Calculated properties

Calculations on Zn3Sn3Sb4P2 (Cm) with r²SCAN+SOC yield a N(E) within ~0.4 eV of EF of 0.101 states/eV per atom. Calculations on monoclinic Zr₂Co₂NiPd (No. 12) with DFT-r2SCAN yield an a-axis lattice constant of 8.456 angstrom, a unit-cell parameter b of 4.947 angstrom, a unit-cell parameter c of 4.982 angstrom, a mass per unit volume of 8.928 g cm⁻³, a mean nearest-neighbor separation of 2.591 angstrom and an angle between the a and c axes of the conventional cell of 123.8 °. Calculations on Mg2Sc6NO (Fm-3m) with MS0 yield a calculated VBM–CBM gap of 0.0 eV. With DFT-PBEsol, we obtain for tetragonal Zn₄CdS₃Se₂ (No. 107) a N(E) within ~0.2 eV of EF of 0.116 states/eV per atom. With WC, we obtain for tetragonal YIn₂Ga₂ (No. 139) a volume per atom of 23 Å³/atom. With PET-OMAD-S (machine-learned potential), we obtain for trigonal Sr₃Au₂Mg₂P₄ (No. 164) an enthalpy of formation of -1.0 eV/atom. With DFT-r2SCAN, we obtain for tetragonal SrCaSe₆ (No. 81) a hole effective mass mh* harmonically averaged over directions of 1.117 m₀. Calculations on trigonal Ga₃PAsSb (No. 156) with r²SCAN+SOC yield a volume per atom of 24 Å³/atom.